r²SCAN shifted to the HSE06 gap run on triclinic KCu₄(PO₄)₃ (P1̄, no. 2) finished: optical absorption edge at 1 μm⁻¹ (direct transitions only) = 3.83 eV, calculated energy difference ΔE (absorption onset minus band gap) = 0.09 eV, optical absorption edge at 10 μm⁻¹ (direct transitions only) = 4.06 eV, optical absorption coefficient for vertical transitions at a wavelength of 589 nm = 0.00 per μm, η_max of an ideal 0.5 μm thick solar cell (direct transitions only) = 0.2 %
r²SCAN+rVV10 shifted to the HSE06 gap run on monoclinic C₈H₄KNO₂ (P2₁/c, no. 14) finished: optical absorption edge at 1 μm⁻¹ (direct transitions only) = 3.88 eV, calculated energy difference ΔE (absorption onset minus band gap) = 0.07 eV, optical absorption edge at 10 μm⁻¹ (direct transitions only) = 4.44 eV, optical absorption coefficient for vertical transitions at a wavelength of 589 nm = 0.00 per μm, η_max of an ideal 0.5 μm thick solar cell (direct transitions only) = 0.1 %
r²SCAN shifted to the HSE06 gap run on monoclinic Li₄GaOsO₆ (C2, no. 5) finished: optical absorption edge at 1 μm⁻¹ (direct transitions only) = 2.84 eV, calculated energy difference ΔE (absorption onset minus band gap) = 0.10 eV, optical absorption edge at 10 μm⁻¹ (direct transitions only) = 3.02 eV, optical absorption coefficient for vertical transitions at a wavelength of 589 nm = 0.00 per μm, η_max of an ideal 0.5 μm thick solar cell (direct transitions only) = 5.9 %
r²SCAN shifted to the HSE06 gap run on orthorhombic MgZnGeO₄ (Imma, no. 74) finished: optical absorption edge at 1 μm⁻¹ (direct transitions only) = 4.83 eV, calculated energy difference ΔE (absorption onset minus band gap) = 0.80 eV, optical absorption edge at 10 μm⁻¹ (direct transitions only) = 5.35 eV, optical absorption coefficient for vertical transitions at a wavelength of 589 nm = 0.00 per μm, η_max of an ideal 0.5 μm thick solar cell (direct transitions only) = 0.0 %